Si32C16O48H32 supercell representing OSG (SiCOH) with one CH2 bridge per three oxygen bridges, reaction Si-O + H2S → Si-SH + H-O of one molecule with one Si-O bond, at one 1.62 Å bond picked as typical, with the attacked Si bonded to 3 O and 1 C, and the leaving O to 2 Si at an angle of 133° to the bond | r²SCAN on r²SCAN+rVV10 geometries (remark: barely checked against measurements; the glass is a bond-switching model; probably about 0.2 eV too low, to judge by coupled cluster on molecules; the attacked bond doesn't fully break) | energy of the activated complex relative to the free gas and the bare glass 2.60 eV | activation energy relative to the molecule's lowest-energy state next to the bond 2.90 eV
a-GeSe, reaction Ge-Se + H2O → Ge-OH + H-Se of one molecule with one Ge-Se bond, lowest found in a search over such bonds | rev-vdW-DF2 on r²SCAN+rVV10 geometries (remark: barely checked against measurements; a learned potential made the glass; probably about 0.2 eV too low, to judge by coupled cluster on molecules) | energy of the activated complex relative to the free gas and the bare glass 0.40 eV